DFT results

According to r2SCAN meta-GGA, V3C (Cmcm) has an a-axis length of 2.983 Å, a b of 8.483 Å, a lattice parameter c of 6.807 Å, a density of 6.357 g/cm³ and an avg. NN distance r$_{NN}$ of 2.185 Å.
According to PET-MAD-S 1.6 (machine-learned potential), Y$_{2}$Sn (P4/nmm) has a bulk elastic modulus of 56 GPa.
At the r2SCAN meta-GGA level, Ta$_{5}$Al (Cmmm) (+2.25% uniaxial strain along [010]) shows a theoretical band gap of 0.00 eV.
At the GGA-PBEsol level, PbHg$_{4}$S$_{5}$ (I4/mmm) (at 1 GPa) shows a theoretical band gap of 0.00 eV.
According to PET-OMat-S (machine-learned potential), CoPtPb$_{8}$ (C222) (remark: without LO-TO splitting) has a highest-frequency Γ mode without LO–TO splitting of 138 1/cm.
At the r²SCAN+D3(BJ) level, C4H3OsO4P (Cc) (on the lattice of C4H3FeO4P) (remark: doubtful: two programs disagree under rVV10) shows a hole effective mass (harmonic mean over directions) of 4.416 m₀.
At the HSE06 hybrid DFT level, RuFe2AlC (P4/mmm) shows a theoretical band gap of 0.00 eV.
According to OFR2, ZnAu$_{5}$P (P4/mmm) (remark: doubtful) has a N(E) within ~0.2 eV of E$_{F}$ of 0.353 states/eV per atom.
At the PET-MAD-S 1.6 (machine-learned potential) level, WAs$_{2}$ (C2/m) shows an average volume per atom of 17.1 Å³/atom.
According to r2SCAN meta-GGA, RuCo$_{4}$NiTi$_{2}$ (R-3m) (remark: doubtful) has a N(E) within ~0.2 eV of E$_{F}$ of 0.717 states/eV per atom, a spin polarization near E$_{F}$ of -13.64 % and a largest atomic spin magnetic moment of 1.807 μB.
At the DFT-LDA level, C$_{6}$H$_{6}$N$_{2}$O$_{2}$Te (P-1) shows a hole effective mass (harmonic mean over directions) of 2.309 m₀.
At the GGA-PBEsol level, Mg$_{2}$MoO$_{5}$ (C2) (remark: doubtful) shows a conduction-band effective mass of 2.76 m₀.